- gaseous Yb2(C5H5)4(NH2)2, from the crystal with space group I222: rev-vdW-DF2 molecular dipole moment 0.01 D, lowest harmonic frequency 26 cm⁻¹, mean distance between bonded ytterbium and carbon atoms 2.613 Å, mean distance between bonded ytterbium and nitrogen atoms 2.313 Å, mean ligand-bridged Yb–Yb distance 3.504 Å
- rutile SnO2 (P42/mnm), Pt on Sn's site, in its lowest form at each charge: DD-r²SCAN (remark: not checked against measurements) relaxation volume (charge state +1, electron reservoir at the VBM) -4.7 Å3, trace of the relaxation volume tensor for q = +1, EF at the CBM 3.9 Å3
- interstitial H near the interface of Hf0.5Zr0.5O2/SiO2 on Si(001), 1.7 Å into the amorphous SiO2 from interface 2, the first interface of SiO2 with Hf0.5Zr0.5O2, bonded to 1 O at charge +1, bonded to 2 Hf at charge -1: HSE06 (remark: one site in one model; one charge is only metastable; its depth differs with its charge; this method missed its lab check) energy of the 0/-1 charge transition level above the valence-band maximum of silicon -1.73 eV, separation of the Si conduction-band bottom from the 0/-1 charge-state transition level, E_CBM − ε 2.86 eV, Et − Ev (0/-1), a-SiO₂ 1.88 eV, energy from the 0/-1 transition level up to the amorphous SiO₂ CBM 5.60 eV, Et − Ev (0/-1), a-Hf₀.₅Zr₀.₅O₂ 1.37 eV, energy from the 0/-1 transition level up to the amorphous Hf₀.₅Zr₀.₅O₂ CBM 3.94 eV
- rutile TiO₂ (P4₂/mnm), Mg_Ti–Mg_Ti center, charge -1, spin 1/2, about C1 symmetry, nucleus: Ti with 6 O at 1.73 to 2.14 Å, 3.98 Å from the atom with the most spin: HSE06 (remark: this charge is never the stable one) smallest-magnitude principal value of the ⁴⁷Ti hyperfine tensor -0.59 MHz, principal titanium-47 hyperfine parameter of intermediate magnitude -0.64 MHz, ⁴⁷Ti principal hyperfine coupling constant (largest in magnitude) -1.33 MHz, core spin-polarisation contribution to the ⁴⁷Ti Fermi contact term -0.02 MHz
- parallel bilayer of H-WTe2 on ZrS2 in AbC BcB stacking, sites labeled bottom to top, uppercase for anions and lowercase for cations, strained to the same lattice parameter: optB86b-vdW (remark: not checked against measurements; rough, as the gap is nearly or fully closed; sensitive to the choice of valence shells) energy relative to AbC AbA stacking 17.44 meV per unit cell, spacing of the atomic planes bounding the van der Waals gap 3.219 Å
- Mo(N(CH₃)₂)4/Mo(321) with 13.2 nm⁻² of preadsorbed O, slab area 1.67 × 10⁻¹⁴ cm² per cell: rev-vdW-DF2 (remark: this method missed its lab check on clean surfaces; the layer has a lower arrangement that the search missed) adsorption energy E_ads (negative = bound) -4.32 eV
- GaInZnO₄ (R3m), Mn_In center, ordered structure, charge state +1, 3 unpaired electrons, phonon-carrier scattering neglected, defect concentration 1×10²⁰ cm⁻³, T = 300 K, RTA: r²SCAN + T-matrix and Boltzmann transport (remark: this method missed its lab check on dopants that give free carriers; the defect's scattering is probably a little low; leaves out scattering by the defect's spin or reorientation; the change in the bonds probably reaches beyond the atoms calculated; the real, disordered material conducts heat much less well) phonon frequency at 50% thermal conductivity accumulation 1.7 THz, phonon MFP Λ at κ_cum/κL = 50% 190 nm
- Ge(110) with a single fluorine atom chemisorbed on each first-layer germanium atom, etch step (*Ge)GeF3 + HF(g) → *GeH + GeF4(g) (HF breaking the last Ge-Ge back bond; once the site has reacted with 2 F2), simulation box with 1.36 nm² in-plane area: transition-state theory on r²SCAN+rVV10 (remark: this method missed its lab check on barriers) base-10 logarithm of the reaction rate in s⁻¹ per unoccupied site, starting from the gaseous reactant at 1 Torr and 25 °C -24.7, base-10 logarithm of the reaction rate in s⁻¹ per unoccupied site, starting from the gaseous reactant at 1 Torr and 250 °C -12.9, base-10 logarithm of the reaction rate in s⁻¹ per unoccupied site, starting from the gaseous reactant at 1 Torr and 600 °C -6.5, log base 10 of the per-second reaction rate constant of the adsorbed species at 25 °C -19.3, log base 10 of the per-second reaction rate constant of the adsorbed species at 250 °C -6.0
- MoSe2 (P63/mmc), 2H polytype: r²SCAN+rVV10 Bader charge of Se on the site beside 3 Mo -0.52 e, Bader charge of Mo on the site beside 6 Se 1.04 e
- amorphous In-Ga-Zn-O (In:Ga:Zn = 1:1:4), O atom (neighbours Zn at 1.90 Å (which has 4 O), Zn at 1.92 Å (4 O), Zn at 1.93 Å (4 O), In at 2.58 Å (6 O); 2.68 Å from the defect) at interstitial H (charge -1; as H on metal; nearest metals Zn at 1.7 Å, In at 2.0 Å, Zn at 2.8 Å, In at 3.3 Å and Zn at 3.4 Å): r²SCAN ΔSCF (remark: not checked against measurements; a learned potential made the glass; usually not the lowest form at this charge; without the cell's charged background, about 0.2 eV higher per unit of positive charge) oxygen 1s core-level binding energy minus its mean value in the film without defects -0.36 eV
- Ta₄N₃ (I4/mmm), Rh_Ta center, B1-derived structure with ordered vacancies, energetically preferred inequivalent site: r2SCAN Rh Bader charge -0.56 e, μ(Rh) 0 μB, trace of the relaxation volume tensor 2.6 Å3, shortest Rh-N interatomic distance 2.47 Å, shortest Rh-Ta interatomic distance 2.57 Å
- gas-phase dissociation CoCp(vtms) → Co(vtms) + Cp, vtms: vinyltrimethylsilane: B2GP-PLYP-D3(BJ)//ωB97X-D3(BJ) (remark: not checked against measurements; spin-contaminated; a ground state's spin is unsure) BDE(0 K) 4.28 eV
- NH₂/NH-terminated a-Si₃N₄ (4.3 NH₂ nm⁻², 4.3 NH nm⁻²), etch step (*N)2(*NH)Si(OH) + H2O(g) → (*N)2Si(OH)2···*NH2 (H2O adding across the Si-N back bond (to *NH), with a neighbouring group of the surface as the proton's relay), reacting Si with initial Si–O 1.64 Å and Si–N 1.71, 1.79 and 1.86 Å, 1.16 nm² supercell: rev-vdW-DF2//r²SCAN+rVV10 (remark: r2SCAN+rVV10 missed its lab check on barriers; its edge-sharing tetrahedra may be unusually reactive; one patch of a glass that a learned potential made; one site of one small amorphous model; other bonds change too; the surface is metastable, as it has a lower form) activation energy from the adsorbed state 2.46 eV, E(TS) − E(separated reactants) 1.75 eV, Ea (reverse) 4.08 eV
- Li on Ni's site in amorphous Ni60Nb40, mean over sites: RPBE on r²SCAN geometries (remark: not checked against measurements; a learned potential made the glass; only 2 sites gave a value) substitutional formation energy referenced to bulk Li and bulk Ni 1.06 eV
- amorphous In-Ga-Zn-O (In:Ga:Zn = 5:1:6), O atom (neighbours Ga at 1.97 Å (which has 5 O), Zn at 2.01 Å (4 O), In at 2.19 Å (4 O), In at 2.27 Å (4 O); 2.77 Å from the defect) at an O vacancy with one H 3.5 Å away (charge 0; as H on metal; the missing O was bonded to 3 In; the metals nearest to the vacant site are In at 2.0 Å, In at 2.3 Å, In at 2.5 Å, In at 2.8 Å and Zn at 3.4 Å): r2SCAN (remark: not checked against measurements; a learned potential made the glass; it may ionize in a larger cell; this form is never the stable one in HSE06) A_iso(¹⁷O) -56.8 MHz, smallest-magnitude ¹⁷O A-tensor principal component -45.2 MHz, ¹⁷O hyperfine principal value (intermediate in magnitude) -45.7 MHz, principal ¹⁷O HFCC (largest in magnitude) -79.5 MHz
- TiSi₂ (Cmcm), migration of the sulfur interstitial, S kicks out Si and occupies its site en route, parallel to [001], the direction of fastest transport, in 1 bar H₂S + 1 bar H₂, dilute-solution approximation, ignoring compound precipitation: PBEsol + harmonic transition-state theory on rescaled r²SCAN geometries and vibrations (remark: not checked against measurements; an unconverged hop may be higher) log10 P (permeability in atoms/m/s, T = 100 °C) -56.8, log10 P (permeability in atoms/m/s, T = 400 °C) -22.7, log10 P (permeability in atoms/m/s, T = 800 °C) -6.7